heavily hafnium-doped SnO2 (P42/mnm) with 2.08% tin-site substitution (5.7×10²⁰ cm⁻³), periodic array of neutral dopants, at the undoped r2SCAN lattice, no spin-orbit coupling by LAK on r2SCAN geometries (remark: not checked against measurements) -> host-band free-carrier count per dopant 0.00
SnO2 (P42/mnm) with Ce on 6.25% of the Sn sites (1.7×10²¹ cm⁻³), periodic array of neutral dopants, at the undoped r2SCAN lattice, no spin-orbit coupling by DFT-r2SCAN (remark: not checked against measurements) -> host-band free-carrier count per dopant 0.00
Ge-doped 3C-SiC (F-43m, 4.5×10²⁰ cm⁻³, 0.926% of Si sites substituted), periodic array of neutral dopants, at the undoped r2SCAN lattice, no spin-orbit coupling by DFT-r2SCAN (remark: not checked against measurements) -> host-band free-carrier count per dopant 0.00
Al-doped InGaZnO4 (R3m, 11.1% of Ga sites substituted, 1.4×10²¹ cm⁻³), crystal with Ga and Zn in separate layers, periodic array of neutral dopants, at the undoped r2SCAN lattice, no spin-orbit coupling by LAK on r2SCAN geometries (remark: not checked against measurements) -> host-band free-carrier count per dopant 0.00
β-Ga2O3 (C2/m) with In on 2.5% of the Ga sites (9.5×10²⁰ cm⁻³), periodic array of neutral dopants, site beside 6 O, at the undoped r2SCAN lattice, no spin-orbit coupling by DFT-r2SCAN (remark: not checked against measurements) -> host-band free-carrier count per dopant 0.00
Tl-doped InGaZnO4 (R3m, 11.1% of Ga sites substituted, 1.4×10²¹ cm⁻³), crystal with Ga and Zn in separate layers, periodic array of neutral dopants, at the undoped r2SCAN lattice, no spin-orbit coupling by DFT-r2SCAN (remark: not checked against measurements) -> host-band free-carrier count per dopant 0.00
β-Ga2O3 (C2/m) with S on 2.78% of the O sites (1.6×10²¹ cm⁻³), periodic array of neutral dopants, site beside 3 Ga (1 of them tetrahedral), at the undoped r2SCAN lattice, no spin-orbit coupling by HSE06 on r2SCAN geometries (remark: not checked against measurements) -> host-band free-carrier count per dopant 0.00, calculated Eg (undoped host) 4.149 eV, calculated HOMO–LUMO gap of the doped supercell over the sampled k-points 3.595 eV
SiGe:Pb (F-43m, [Pb] = 1.5×10²¹ cm⁻³, 6.25% of the Si sublattice), ordered alloy, periodic array of neutral dopants, at the undoped r2SCAN lattice, no spin-orbit coupling by TASK on r2SCAN geometries (remark: not checked against measurements) -> host-band free-carrier count per dopant 0.00
diamond:N (Fd-3m host, 0.781% N occupancy of the C sites, 1.4×10²¹ dopants per cm³), periodic array of neutral dopants, at the undoped r2SCAN lattice, site symmetry 3m, no spin-orbit coupling by TASK on r2SCAN geometries (remark: not checked against measurements; one dopant per cell can't show mixed charge states) -> host-band free-carrier count per dopant 0.00
4H-SiC (P63mc) with N on 1.56% of the Si sites (7.6×10²⁰ cm⁻³), periodic array of neutral dopants, site beside 4 C (quasi-cubic), at the undoped r2SCAN lattice, site symmetry m, no spin-orbit coupling by TASK on r2SCAN geometries (remark: not checked against measurements; another form is close in energy, and other methods may prefer it; one dopant per cell can't show mixed charge states) -> host-band free-carrier count per dopant 0.00
P-4m2 Si3Ge with 7.5×10²⁰ Sn atoms/cm³ occupying 6.25% of the Ge positions, ordered alloy, periodic array of neutral dopants, at the undoped r2SCAN lattice, no spin-orbit coupling by HSE06 on r2SCAN geometries (remark: not checked against measurements) -> host-band free-carrier count per dopant 0.00, calculated Eg (undoped host) 0.908 eV, calculated HOMO–LUMO gap of the doped supercell over the sampled k-points 0.876 eV
bulk SiGe (F-43m) in which 3.12% of the silicon sites are occupied by carbon (impurity density 7.3×10²⁰ cm⁻³), ordered alloy, periodic array of neutral dopants, at the undoped r2SCAN lattice, no spin-orbit coupling by TASK on r2SCAN geometries (remark: not checked against measurements) -> host-band free-carrier count per dopant 0.00
heavily nitrogen-doped germanium (Fd-3m, 3.12% of sites substituted, 1.4×10²¹ cm⁻³), periodic array of neutral dopants, at the undoped r2SCAN lattice, no spin-orbit coupling, conduction band edge taken at L by TASK on r2SCAN geometries (remark: not checked against measurements; one dopant per cell can't show mixed charge states) -> host-band free-carrier count per dopant 0.00
Sc-doped InGaZnO4 (R3m, 25% of In sites substituted, 3.1×10²¹ cm⁻³), crystal with Ga and Zn in separate layers, periodic array of neutral dopants, at the undoped r2SCAN lattice, no spin-orbit coupling by TASK on r2SCAN geometries (remark: not checked against measurements) -> host-band free-carrier count per dopant 0.00
Ce-doped SnO2 (P42/mnm, 4.17% of Sn sites substituted, 1.1×10²¹ cm⁻³), periodic array of neutral dopants, at the undoped r2SCAN lattice, no spin-orbit coupling by TASK on r2SCAN geometries (remark: not checked against measurements) -> host-band free-carrier count per dopant 0.00
bulk SiGe (F-43m) in which 3.12% of the silicon sites are occupied by lead (impurity density 7.3×10²⁰ cm⁻³), ordered alloy, periodic array of neutral dopants, at the undoped r2SCAN lattice, no spin-orbit coupling by TASK on r2SCAN geometries (remark: not checked against measurements) -> host-band free-carrier count per dopant 0.00